DFT results

the filling of voids (a learned potential's choice of filling) gives V₄AlO₈ [No. 160] (element: Li) a lithium atoms accommodated per host formula unit of 1.
the filling of voids (r2SCAN) gives anatase TiO2 [I41/amd] (element: Li) a lithium atoms accommodated per host formula unit of 1.
the filling of voids (a learned potential's choice of filling) predicts that KFeMo2O8 [P-3m1] (element: Li) has a lithium atoms accommodated per host formula unit of 1.